Calculated properties

At the transition-state theory on optB88-vdW//r2SCAN+rVV10 level, the reaction O-H* + MoCp2H2 → O-MoH(C5H5)2* + H2 (MoCp2H2 = bis(cyclopentadienyl)dihydridomolybdenum) on methylated amorphous SiO$_2$ with 2.8 Si-CH$_3$/nm² and 1.4 OH/nm² (model of SiOCH) (supercell area 1.45 nm², p$_{gas}$ = 10 Pa) (remark: r2SCAN+rVV10 missed its lab check on sticking probabilities; one patch of a glass that a learned potential made; the slab may have a lower form; with estimated vibrations) shows an Arrhenius activation energy of the reaction from the adsorbed state at 250 °C of 1.67 eV, a lg(k/s⁻¹) for the reaction starting from the adsorbed state, 250 °C of -3.8, a log10 of the rate constant of the reverse reaction in s⁻¹ at 250 °C of -3.2 and a log10 of the reaction probability at 250 °C of -12.1.
According to transition-state theory on optB88-vdW//r2SCAN+rVV10, the reaction O-H* + MoOF4 → O-MoOF3* + HF on β-Si3N4(0001) with 6.0 OH and 6.0 NH per nm² (1.50 nm² cell, gas at 10 Pa) (remark: r2SCAN+rVV10 missed its lab check on sticking probabilities; from a constrained structure, not a true saddle; includes a surface proton's move; the slab has a lower form; with estimated vibrations) has an Arrhenius activation energy of the reaction from the adsorbed state at 250 °C of 1.14 eV and a lg(k/s⁻¹) for the reaction starting from the adsorbed state, 250 °C of 2.2.
At the transition-state theory on r2SCAN+rVV10 level, the reaction O-H* + MoO2Cl2 → O-MoO2Cl* + HCl at a full inhibitor layer of acetylacetone (enol) (bound by Hacac + OH* → C5H7O2* + H2O; 3.6 per nm²), less one molecule per cell, on amorphous Al2O3 with 7.2 OH per nm² (1.11 nm² cell, gas at 10 Pa) (remark: not checked against measurements; from a constrained structure, not a true saddle; one patch of a glass that a learned potential made; the slab has a lower form; the top may be a constrained point on the way into the layer; with estimated vibrations) shows an Arrhenius activation energy of the reaction from the adsorbed state at 400 °C of 0.26 eV, a log10 of the prefactor of the reaction from the adsorbed state in s⁻¹ at 400 °C of 12.4, a lg(k/s⁻¹) for the reaction starting from the adsorbed state, 400 °C of 10.4, a log10 of the rate constant of the reverse reaction in s⁻¹ at 400 °C of 6.4 and a log10 of the reaction probability at 400 °C of -4.2.
At the transition-state theory on rev-vdW-DF2//r2SCAN+rVV10 level, the reaction OH* + PhPO3H2 → C6H6O3P* + H2O (with further changes of bonds; PhPO3H2 = phenylphosphonic acid) on a-HfO$_2$ (6.7 OH/nm²) (supercell area 1.19 nm², p$_{gas}$ = 10 Pa) (remark: this method missed its lab check on sticking probabilities; one patch of a glass that a learned potential made; with estimated vibrations) shows an Arrhenius activation energy of the reaction from the adsorbed state at 250 °C of 0.10 eV, a lg(k/s⁻¹) for the reaction starting from the adsorbed state, 250 °C of 11.4 and a log10 of the reaction probability at 250 °C of 0.0.
According to transition-state theory on optB88-vdW//r2SCAN+rVV10, the reaction Mo(NtBu)2(NMe2)2 → Mo(NtBu)2(NMe2)* + NMe2* (Mo(NtBu)2(NMe2)2 = bis(tert-butylimido)bis(dimethylamido)molybdenum) at a full inhibitor layer of aniline (bound by aniline → C6H6N* + ½ H2; 4.5 per nm²) on pristine TiN(100) (supercell area 1.78 nm², p$_{gas}$ = 10 Pa) (remark: not checked against measurements; from a constrained structure, not a true saddle; its electronic state is in doubt; with estimated vibrations) has an Arrhenius activation energy of the reaction from the adsorbed state at 250 °C of 5.44 eV and a lg(k/s⁻¹) for the reaction starting from the adsorbed state, 250 °C of -43.8.
According to transition-state theory on r2SCAN+rVV10, the reaction Mo(MeCp)(CO)2(NO) → O* + C8H7MoNO2* (Mo(MeCp)(CO)2(NO) = dicarbonyl(methylcyclopentadienyl)(nitrosyl)molybdenum) at a full inhibitor layer of aniline (bound by aniline → C6H6N* + ½ H2; 2.0 per nm²), less one molecule per cell, on clean (110) facet of W (supercell area 1.48 nm², p$_{gas}$ = 10 Pa) (remark: not checked against measurements; with estimated vibrations) has an Arrhenius activation energy of the reaction from the adsorbed state at 250 °C of 0.62 eV, a log10 of the prefactor of the reaction from the adsorbed state in s⁻¹ at 250 °C of 13.1, a lg(k/s⁻¹) for the reaction starting from the adsorbed state, 250 °C of 7.1, a log10 of the rate constant of the reverse reaction in s⁻¹ at 250 °C of -21.0 and a log10 of the reaction probability at 250 °C of 0.0.
At the transition-state theory on HSE06-D3(BJ)//r2SCAN+rVV10 level, the reaction Si-H* + aniline → Si-NHPh* + H2 on H-covered Si$_{0.5}$Ge$_{0.5}$(100)-(2×1) in which both atoms of every dimer carry one H each (supercell area 1.22 nm², p$_{gas}$ = 10 Pa) (remark: r2SCAN+rVV10 missed its lab check on sticking probabilities; one random arrangement of the alloy) shows an Arrhenius activation energy of the reaction from the adsorbed state at 250 °C of 1.50 eV, a lg(k/s⁻¹) for the reaction starting from the adsorbed state, 250 °C of -2.9, a log10 of the rate constant of the reverse reaction in s⁻¹ at 250 °C of -5.6 and a log10 of the reaction probability at 250 °C of -15.2.
At the transition-state theory on optB88-vdW//r2SCAN+rVV10 level, the reaction [C6H5S]* + HfCp(NMe2)3 → NMe2* + [C6H5S]Hf(C5H5)(NMe2)2 (HfCp(NMe2)3 = (cyclopentadienyl)tris(dimethylamido)hafnium) at a full inhibitor layer of benzenethiol (bound by PhSH → C6H5S* + ½ H2; 5.4 per nm²) on clean (111) facet of Cu (supercell area 1.48 nm², p$_{gas}$ = 10 Pa) (remark: not checked against measurements; a surface atom is drawn up, over an unknown barrier; an inhibitor lifts off the surface, over an unknown barrier; from a constrained structure, not a true saddle; with estimated vibrations) shows an Arrhenius activation energy of the reaction from the adsorbed state at 250 °C of 1.32 eV, a lg(k/s⁻¹) for the reaction starting from the adsorbed state, 250 °C of 0.0, a log10 of the rate constant of the reverse reaction in s⁻¹ at 250 °C of 7.3 and a log10 of the one-way (forward) rate per site in s⁻¹ at 250 °C, with no reverse reaction of -7.5.
According to transition-state theory on r2SCAN+rVV10, the reaction IiPr → C9H15N2* + H* (by C-H scission; IiPr = 1,3-diisopropylimidazol-2-ylidene) on clean (0001) facet of Ru (supercell area 1.01 nm², p$_{gas}$ = 10 Pa) (remark: this method missed its lab check on sticking probabilities; crowded by its periodic images) has an Arrhenius activation energy of the reaction from the adsorbed state at 250 °C of 0.52 eV, a log10 of the prefactor of the reaction from the adsorbed state in s⁻¹ at 250 °C of 13.2, a lg(k/s⁻¹) for the reaction starting from the adsorbed state, 250 °C of 8.2, a log10 of the rate constant of the reverse reaction in s⁻¹ at 250 °C of 5.8 and a log10 of the reaction probability at 250 °C of 0.0.